amorphous InGaZnO4 of low density (5.53 g/cm³), O atom (bonded to 1 In, 1 Ga and 1 Zn at 1.85 to 2.06 Å), defect-free, quenched sample 8 by r2SCAN (remark: such values missed their lab check; a learned potential made the glass) -> NQCC C_Q for ¹⁷O 4.99 MHz, quadrupolar asymmetry parameter ηQ 0.61